At the r2SCAN+U level, CuNiTeO6 in P42nm shows a Cu-site Vzz of 3.26 ×10²¹ V/m², an asymmetry parameter of the electric field gradient at Cu of 0.08, a Cu quadrupolar coupling constant CQ (absolute value) of 17.3 MHz, a Cu NQR frequency ν_NQR (highest line) of 8.68 MHz, a Ni-site Vzz of -5.39 ×10²¹ V/m² and an asymmetry parameter of the electric field gradient at Ni of 0.06.

According to r2SCAN meta-GGA, CuAg2Zn in P4mm has a Cu-site Vzz of 0.61 ×10²¹ V/m², an asymmetry parameter of the electric field gradient at Cu of 0.00, a Cu quadrupolar coupling constant CQ (absolute value) of 3.23 MHz, a Cu NQR frequency ν_NQR (highest line) of 1.62 MHz, a Zn-site Vzz of 0.25 ×10²¹ V/m² and an asymmetry parameter of the electric field gradient at Zn of 0.00.

At the r2SCAN meta-GGA level, RbNiH3 in P63/mmc shows a Rb-site Vzz of 4.69 ×10²¹ V/m², an asymmetry parameter of the electric field gradient at Rb of 0.03, a Rb quadrupolar coupling constant CQ (absolute value) of 15.1 MHz, a Rb NQR frequency ν_NQR (highest line) of 7.57 MHz, a Ni-site Vzz of -2.63 ×10²¹ V/m² and an asymmetry parameter of the electric field gradient at Ni of 0.00.

At the r2SCAN+rVV10 level, orthorhombic SiS2 in Ibam shows a Si-site Vzz of -0.50 ×10²¹ V/m², an asymmetry parameter of the electric field gradient at Si of 0.51, a S-site Vzz of -12.6 ×10²¹ V/m², an asymmetry parameter of the electric field gradient at S of 0.63, a S quadrupolar coupling constant CQ (absolute value) of 21.1 MHz and a S NQR frequency ν_NQR (highest line) of 11.2 MHz.